r²SCAN+rVV10 gives a shorted PbTiO3-based FeCAP (P4mm phase, (001) orientation) with Pt(001) electrodes (17 cation planes thick, ending in PbO, at -1% biaxial strain, fcc Pt strained to fit the film, abrupt single-domain model, planes counted from the interface that the polarization points away from) (remark: not checked against measurements) an out-of-plane polar displacement of cations relative to anions in cation layer 13 of 0.51 angstrom, an out-of-plane polar displacement of cations relative to anions in cation layer 14 of 0.38 angstrom, an out-of-plane polar displacement of cations relative to anions in cation layer 15 of 0.53 angstrom, an out-of-plane polar displacement of cations relative to anions in cation layer 16 of 0.39 angstrom and an out-of-plane polar displacement of cations relative to anions in cation layer 17 of 0.55 angstrom.